First-principles data

formula, symmetry, system, functional, DOS within ~0.4 eV of EF [states/eV per atom]
Ti4C3N, Pm-3m, -, PBE, 0.238
ordered Sn0.2Ge0.2Si0.6, #160, "Sb-on-Si substitution (site 2 of 6), 1 in 18", PBE, 0.139
TiNbAlC, #164, "neutral C-on-Al antisite, 32-atom cell", PBE, 0.433
GaAlNP, #25, "Sn-on-Ga substitution, 1 in 8", PBEsol, 0.072